Simulation summary

compound & space group & theory & lattice constant a [Å] & lattice constant c [Å] & density [g/cm³] & mean distance to the nearest neighbour [Å] & shortest distance from Mg to its first shell of neighbours [Å] & longest distance from Mg to its first shell of neighbours [Å] \\
\hline
MgZnPb2As4 & I-4, No. 82 & r²SCAN & 6.040 & 12.25 & 5.975 & 2.553 & 2.609 & 2.609 \\